{"compound": "rhombohedral perovskite LaAlO3", "system": "migration of the Ag interstitial, path: the lowest for long-range travel, charge +1", "method": "r2SCAN", "remark": "rough, as the host's stress is far from linear; a rival form or path lies close; not checked against measurements", "migration energy E_m at ΔV/V_0 = -1.5% (hydrostatic) [eV]": 1.454, "migration energy E_m at ΔV/V_0 = +1.5% (hydrostatic) [eV]": 1.258, "migration energy at +2% biaxial strain in the (001) plane [eV]": 1.284}